Simulation summary

α-cristobalite SiO2(101) surface with 4.9 single silanol groups per nm², band of the skeletal bend at CH bonded to two C and Zr (the lower in wavenumber of 2 such; 2 modes per cell) at the reacting site after the step O-SiMe3* + ZrCp(NMe2)3 → O-Zr(C5H5)(NMe2)2* + SiMe3(NMe2) (earlier: SiMe3(NMe2) binds at O-H and loses NMe2 as HNMe2), A_cell = 1.6 nm² by r2SCAN+rVV10 (remark: not checked against measurements; the product may have lower forms) => infrared intensity (per cell, field normal to the surface) 0.2 km/mol
hydroxylated α-Al2O3(0001) surface with 15.3 bridging OH groups per nm², band of the rock of CH2 bonded to C and Ru (mixed with the bend of OH bonded to two Al; twist of CH2 bonded to C and Ru; the 3rd highest in wavenumber of 3 such; one mode per cell) at the reacting site after the step Ru(dmbd)(CO)3 → Ru(dmbd)(CO)2* + CO (dmbd = 2,3-dimethylbutadiene), A_cell = 1.4 nm² by r2SCAN+rVV10 (remark: not checked against measurements; the product may have lower forms) => infrared intensity (per cell, field normal to the surface) 2.3 km/mol